First-principles data

optB88-vdW//r2SCAN+rVV10 predicts that the reaction Co(CO)3(NO) → O* + C3CoNO3* at a full inhibitor layer of butanethiol (bound by BuSH → C4H9S* + ½ H2; 5.6 per nm²) on clean TiN(100) (1.78 nm² supercell) (remark: not checked against measurements; the inhibitors move aside, over an unknown barrier; the reference layer relaxed to a lower form) has an E(adsorbed products) − E(separated reactants) of 0.75 eV.